{"compound": "B2S3", "space_group": "Cm", "method": "derived from G0W0 from HSE06", "widening of HSE06's gap by G0W0 [eV]": 1.15}
{"compound": "CoMn2Si3", "space_group": "P3", "method": "r2SCAN meta-GGA", "volume [Å³ per atom]": 11.4}
{"compound": "Mn2CN2S2", "space_group": "C2/m", "method": "HSE06 hybrid DFT", "theoretical least direct gap [eV]": 1.57}
{"compound": "ordered Cs0.5Li0.5Ge", "space_group": "Fd-3m", "method": "r2SCAN meta-GGA", "density [g/cm³]": 3.77, "cohesive energy [eV/atom]": 2.82}